Computed values

LDA run on NiBi3 [Pnma], (010) surface, 4.1 Å film finished: density of states within about 0.2 eV of the Fermi level = 0.391 states/eV per atom
HSE12s run on SrPt2ZnGe, (100) film, about 9 Å thick (on the ordered crystal's own axes), with Ni for the outermost Pt (remark: doubtful) finished: density of states within about 0.2 eV of the Fermi level = 0.357 states/eV per atom
HSE run on Al3Ru6NbTi2 (10-10) [P-3m1], 11.1-Å-thick slab finished: density of states within about 0.2 eV of the Fermi level = 0.266 states/eV per atom
HSE run on W3MoC4 [Imm2], (100) surface, 4.3 Å film finished: density of states within about 0.2 eV of the Fermi level = 0.496 states/eV per atom
HSE run on RuV, (110)-oriented film, thickness t ≈ 13 Å finished: density of states within about 0.2 eV of the Fermi level = 0.917 states/eV per atom
GGA-PBEsol run on TaNb2 [Cmmm], (010) surface, 6.9 Å film finished: density of states within about 0.2 eV of the Fermi level = 1.343 states/eV per atom
PBEsol+D3(BJ)+SOC run on AgBa2 (10-10) [P-3m1], 16.4-Å-thick slab finished: density of states within about 0.2 eV of the Fermi level = 0.996 states/eV per atom
vdW-DF2 run on Ni2PdCo3 [P4/mmm] finished: density of states within about 0.2 eV of the Fermi level = 1.186 states/eV per atom, spin polarisation near the Fermi level = -76.44 %, largest spin moment on one atom = 1.725 μB